First-principles data

When a Hf dopant on a Zr site (Hf$_{Zr}$) in NiIr$_{2}$Zr (space group P4/mmm, No. 123) (Hf doping level: 25%) is calculated with GGA-PBEsol, the DOS within ~0.4 eV of E$_{F}$ is 0.775 states/eV per atom.

We ran GGA-PBEsol on the (11-20) surface of RbGaSbH (space group P3m1) (10.9 Å film) and found that its ionisation energy is 4.11 eV.

When a neutral Cl monovacancy (V$_{Cl}$) in Li$_{2}$TeCl$_{6}$ (space group P$\bar{3}$1m, No. 162) (cell size N$_{atoms}$ = 27) is calculated with MGGAC, the total spin magnetic moment of the cell is 1.002 μB and the largest local magnetic moment (spin contribution) is 0.398 μB.

We ran GGA-PBEsol on Mg3HfTi2Pd6 (space group Cmmm) and found that its mean bond length at the Ti site for 8-fold coordination is 2.702 Å.

We ran HISS+SOC on a (100)-oriented slab of AlGaCa$_{6}$ (approximately 13 Å in thickness, {110}-oriented with respect to the parent tetragonal axes) and found that its calculated band gap is 0.00 eV.

When a neutral Si self-interstitial (Si$_{i}$) in In$_{2}$SiO$_{5}$ (space group P$\bar{1}$, No. 2) (supercell size: 32 atoms, reference: pure elements) is calculated with SevenNet-0 (machine-learned potential), the energy of formation is 2.37 eV.

When a Co dopant on an Ag site (Co$_{Ag}$) in AgLaSeTe (space group P2$_{1}$/c, No. 14) (Co doping level: 25%) is calculated with r²SCAN, the total spin magnetic moment of the cell is 2 μB and the largest local magnetic moment (spin contribution) is 1.888 μB.

When a (1 1 0)-oriented surface of B2 AlPt (8.6 Å thin film) is calculated with r²SCAN, the work function is 4.79 eV.

When Hf2PtS2Te4 (space group Cm) is calculated with rev-vdW-DF2, the DOS within ~0.4 eV of E$_{F}$ is 0.283 states/eV per atom.

We ran GGA-PBEsol on Al$_{12}$WTa$_{3}$ (space group Immm, No. 71) and found that its average volume per atom is 15.4 Å3/atom.

We ran EV93 on V$_{4}$MgO$_{10}$ (space group P$\bar{1}$, No. 2) and found that its largest local magnetic moment (spin contribution) is 0.948 μB.

When CuRh$_{5}$Y$_{6}$ (space group Cmmm, No. 65) is calculated with r²SCAN, the DOS within ~0.4 eV of E$_{F}$ is 0.510 states/eV per atom.

We ran HSE03 on a (1 0 0)-oriented surface of Zr$_{2}$Mn$_{2}$CGe$_{2}$ (space group I4/mmm, No. 139) (9.5 Å thin film) and found that its work function is 4.00 eV.

We ran MS0 on Re substituting for Si in Cu2ZnSiS4 (space group Pmn21) (1 in 4) and found that its calculated HOMO-LUMO gap is 0.289 eV.

When the (100) surface of KAgInCl6 (space group C2) (3.5 Å film) is calculated with HSE (remark: doubtful: it includes the strain energy of another functional's geometry), the surface energy is 0.09 J m⁻².

We ran r²SCAN on a (10$\bar{1}$0)-oriented surface of MoTa$_{6}$ (space group R$\bar{3}$, No. 148) (10.5 Å thin film) and found that its average nearest-neighbor distance is 2.733 Å, its slab thickness d between the centres of the outermost atoms is 9.773 Å and its minimum nearest-neighbour distance is 2.674 Å.

We ran r²SCAN on L12 NbRu3 (space group Pm-3m) and found that its DOS within ~0.4 eV of E$_{F}$ is 1.057 states/eV per atom.

When the (101) surface of TaNb4Ga3 (space group I4/mcm) (11.3 Å film) is calculated with r²SCAN, the calculated band gap is 0.00 eV.

When a Te dopant on an I site (Te$_{I}$) in PtBr$_{2}$I$_{2}$ (space group Cmmm, No. 65) (1 out of 10) is calculated with HSE06+D3, the calculated largest spacing between adjacent energy levels near the Fermi level is 1.144 eV, the calculated HOMO-LUMO gap is 1.144 eV, the total spin magnetic moment of the cell is 1 μB and the largest local magnetic moment (spin contribution) is 0.669 μB.

When a Bi dopant on a Sn site (Bi$_{Sn}$) in Ruddlesden–Popper Sn$_{2}$Ba$_{3}$O$_{7}$ (1 out of 4) is calculated with HSE, the calculated HOMO-LUMO gap is 0.000 eV.

When a S dopant on an As site (S$_{As}$) in In$_{2}$AsSb (space group I$\bar{4}$2d, No. 122) (1 out of 8) is calculated with SevenNet-l3i5 (machine-learned potential), the substitutional energy is -0.34 eV.

We ran rVV10 on a neutral Se monovacancy (V$_{Se}$) (site 7 of 7) in Ta$_{2}$Hf$_{3}$S$_{3}$Se$_{7}$ (space group P3m1, No. 156) (cell size N$_{atoms}$ = 45) and found that its DOS within ~0.4 eV of E$_{F}$ is 0.460 states/eV per atom.

When a (0 1 0)-oriented surface of MoW$_{3}$Nb (space group Fmm2, No. 42) (4.5 Å thin film) is calculated with HSE, the DOS within ~0.2 eV of E$_{F}$ is 0.765 states/eV per atom.

We ran EAM (force field) on TaTi (space group P4/mmm, No. 123) and found that its average volume per atom is 17.9 Å3/atom.

When a (11$\bar{2}$0)-oriented surface of Ni$_{3}$Co$_{4}$Ir (space group P3m1, No. 156) (6.3 Å thin film) is calculated with HSE, the calculated band gap is 0.00 eV.

When the (010) surface of BaMgSi (space group Pnma) (11.9 Å film) is calculated with GGA-PBEsol, the surface energy is 0.82 J m⁻².

We ran HSE on a neutral N vacancy in Ti4TaN4 (space group I4/m) (36-atom cell) and found that its DOS within ~0.4 eV of E$_{F}$ is 0.340 states/eV per atom.

We ran r²SCAN on a (1 0 0)-oriented surface of Ni$_{2}$MgP$_{2}$ (space group I4/mmm, No. 139) (7.6 Å thin film) and found that its DOS within ~0.2 eV of E$_{F}$ is 0.447 states/eV per atom.

We ran GGA-PBEsol on the (100) surface of TiPt3 (space group I4/mmm) (9.7 Å film) and found that its surface energy is 2.61 J m⁻².

When La$_{2}$MgP$_{2}$ (space group P4/mbm, No. 127) is calculated with SevenNet-l3i5 (machine-learned potential), the c$_{44}$ is 25.70 GPa, the Poisson's ratio ν$_{H}$ in the Hill approximation is 0.331, the polycrystalline longitudinal elastic wave velocity v$_{l}$ is 4.504 km/s, the speed of sound (shear waves, polycrystal) is 2.264 km/s and the Debye temperature from elastic constants is 260.2 K.

When a (11$\bar{2}$0)-oriented slab of AgNiPt$_{2}$ (approximately 8 Å thick, with Cu on the outermost Ag sites) is calculated with GGA-PBEsol, the work function is 5.00 eV.

We ran HSE on aureolin (CoK$_{3}$N$_{6}$O$_{12}$) and found that its calculated largest spacing between adjacent energy levels near the Fermi level is 4.585 eV and its calculated HOMO-LUMO gap is 4.585 eV.